* BaSrF2Cl2 (Imma), +1.5% uniaxial strain along [001]: DFT (r2SCAN) longest distance from Cl to its first shell of neighbours 3.672 Å, mean transverse strain -0.499 %
* W2NCl8 (P-1), +1% biaxial strain in the (001) plane: rev-vdW-DF2 longest distance from Cl to its first shell of neighbours 2.639 Å, strain normal to the (001) plane -0.281 %